Computed values

When an In atom (bonded to 5 O at 2.00 to 2.28 Å) in a-InGaZnO$_{4}$ obtained at a quenching rate of 3 K ps⁻¹ (defect-free, quenched sample 2) is calculated with r2SCAN with semicore states (remark: such values missed their lab check, which had only other elements; a learned potential made the glass), the nuclear quadrupole interaction constant C_Q(¹¹⁵In) is -354 MHz.